Calculated properties

r2SCAN+rVV10 gives the reaction Si-O + HF → Si-F + H-O of one molecule with one Si-O bond in SiOCN glass (H atomic fraction 11%, model stoichiometry Si$_{40}$O$_{40}$N$_{18}$C$_{10}$H$_{14}$) (single reaction site picked for a low TS: breaking bond 1.63 Å, first shell of attacked Si 4 O, first shell of leaving O 2 Si, angle at leaving atom 144°) (remark: this method missed its lab check on reaction energies; the glass is a bond-switching model) a G(products) − G(reactants) at 25 °C with each gas at 1 bar of -0.82 eV, a G(products) − G(reactants) at 400 °C with each gas at 1 bar of -0.25 eV and a G(products) − G(reactants) at 900 °C with each gas at 1 bar of 0.48 eV.
r2SCAN+rVV10 gives the reaction Al-O + H2 → Al-H + H-O of one molecule with one Al-O bond in amorphous Al2O3 (at one 1.83 Å bond picked for a low transition state and for a low product, with the attacked Al bonded to 5 O, and the leaving O to 3 Al at angles of 118° and 148° to the bond) (remark: this method missed its lab check on reaction energies; a learned potential made the glass; other bonds change too; the search is unsure in glasses with a metal; includes a lasting rearrangement of the glass) a G(products) − G(reactants) at 25 °C with each gas at 1 bar of 0.96 eV, a G(products) − G(reactants) at 400 °C with each gas at 1 bar of 1.47 eV and a G(products) − G(reactants) at 900 °C with each gas at 1 bar of 2.15 eV.
r2SCAN+rVV10 predicts that the reaction P=O + HF → P(F)-OH of one molecule with one P=O bond in phosphosilicate glass with one P to eight Si (modelled as Si32P4O74) (at one 1.45 Å bond picked for a low transition state, with the attacked P bonded to 4 O, and the double bond's O to 1 P) (remark: this method missed its lab check on reaction energies; the glass is a bond-switching model) has a G(products) − G(reactants) at 25 °C with each gas at 1 bar of 0.27 eV, a G(products) − G(reactants) at 400 °C with each gas at 1 bar of 0.86 eV and a G(products) − G(reactants) at 900 °C with each gas at 1 bar of 1.63 eV.
r2SCAN+rVV10 gives the reaction Hf-O + H2O → Hf-OH + H-O of one molecule with one Hf-O bond in glassy HfO$_{2}$ (local geometry of one bond selected for a low transition state: length 2.08 Å, Hf–O–Hf angles involving it 106° and 147°, 6 O nearest neighbours at the attacked Hf, 3 Hf at the leaving O) (remark: this method missed its lab check on reaction energies; a learned potential made the glass; other bonds change too; the search is unsure in glasses with a metal; the attacked bond doesn't fully break) a G(products) − G(reactants) at 25 °C with each gas at 1 bar of -0.26 eV, a G(products) − G(reactants) at 400 °C with each gas at 1 bar of 0.41 eV and a G(products) − G(reactants) at 900 °C with each gas at 1 bar of 1.26 eV.